First-principles data

r2SCAN+rVV10 run on MgSnSe (Cmcm) finished: volume = 23 Å³/atom
r2SCAN+rVV10 run on TeS₅ (C2) finished: volume = 26 Å³/atom
r2SCAN+rVV10 run on CPN₃ (Cmcm) finished: volume = 11 Å³/atom
r²SCAN run on Zr3MoN5 (Cm) finished: volume = 12 Å³/atom